Calculated properties

Task: estimate the transition-state theory on PBEsol with r2SCAN+rVV10's prefactor result for an adsorbed Mo monomer on Cu(110) stretched biaxially by 3% (remark: not checked against measurements; the adatom is metastable, as it's lower once it enters or rearranges the surface).
Answer: hopping rate per path in the easiest direction at 25 °C 1.5e+09 s⁻¹, hopping rate per path in the easiest direction at 100 °C 6e+09 s⁻¹, hopping rate per path in the easiest direction at 250 °C 2.9e+10 s⁻¹ and hopping rate per path in the easiest direction at 400 °C 7e+10 s⁻¹

Task: estimate the transition-state theory on RPBE with PBEsol's prefactor result for an isolated Mo adatom on Ru(0001) with 25% Mg in the top layer (remark: not checked against measurements; the added element's arrangement is assumed).
Answer: hopping rate per path in the easiest direction at 25 °C 1.4e-26 s⁻¹, hopping rate per path in the easiest direction at 100 °C 7.7e-19 s⁻¹, hopping rate per path in the easiest direction at 250 °C 5e-10 s⁻¹ and hopping rate per path in the easiest direction at 400 °C 3.8e-05 s⁻¹

Q: What does transition-state theory on r2SCAN+rVV10 give for a single Mo adatom on one layer of pseudomorphic Au on W(110) (remark: not checked against measurements; the added element's arrangement is assumed)?
A: The hopping rate per path in the easiest direction at 25 °C is 1.1e+07 s⁻¹, the hopping rate per path in the easiest direction at 100 °C is 1.2e+08 s⁻¹, the hopping rate per path in the easiest direction at 250 °C is 2e+09 s⁻¹ and the hopping rate per path in the easiest direction at 400 °C is 9.4e+09 s⁻¹.

Task: estimate the transition-state theory on RPBE with r2SCAN+rVV10's prefactor result for a zinc adatom on molybdenum (110) (remark: the same calculation in r2SCAN+rVV10 missed its lab check on barriers).
Answer: hopping rate per path in the easiest direction at 25 °C 1.6e+09 s⁻¹, hopping rate per path in the easiest direction at 100 °C 6.5e+09 s⁻¹, hopping rate per path in the easiest direction at 250 °C 3.3e+10 s⁻¹ and hopping rate per path in the easiest direction at 400 °C 8e+10 s⁻¹

Task: estimate the transition-state theory on r2SCAN+rVV10 with RPBE's prefactor result for an isolated Cu atom on Co(0001) precovered with 1/4 monolayer of C (remark: not checked against measurements; the added element's arrangement is assumed).
Answer: hopping rate per path in the easiest direction at 25 °C 7.4 s⁻¹, hopping rate per path in the easiest direction at 100 °C 1600 s⁻¹, hopping rate per path in the easiest direction at 250 °C 700000 s⁻¹ and hopping rate per path in the easiest direction at 400 °C 2.1e+07 s⁻¹

Task: estimate the transition-state theory on PBEsol result for a single Cu adatom on two layers of pseudomorphic Rh on Ir(111) (remark: not checked against measurements; the added element's arrangement is assumed).
Answer: hopping rate per path in the easiest direction at 25 °C 1.9e+10 s⁻¹ and hopping rate per path in the easiest direction at 100 °C 4.8e+10 s⁻¹

Q: What does transition-state theory on PBEsol with r2SCAN+rVV10's prefactor give for a single Co adatom on Ta(110) with Al in a quarter of its top layer (remark: not checked against measurements; the added element's arrangement is assumed)?
A: The hopping rate per path in the easiest direction at 25 °C is 0.0012 s⁻¹, the hopping rate per path in the easiest direction at 100 °C is 1.8 s⁻¹, the hopping rate per path in the easiest direction at 250 °C is 6900 s⁻¹ and the hopping rate per path in the easiest direction at 400 °C is 680000 s⁻¹.